Computed values

Compound; System; Method; Remark; Surface formation energy (mean of both faces, relative to the crystal and free H2O at 0 K) [J/m^2]
polar o-phase (Pca21) Hf0.5Zr0.5O2 (100) film with 4 layers of metal ions and vacuum on both sides; polarization along the c axis, alternating Hf/Zr layers, coverage of 2 H2O per 26 Å² on each surface; r²SCAN on r²SCAN+rVV10 geometries; the same calculation in r2SCAN+rVV10 missed its lab check; -0.12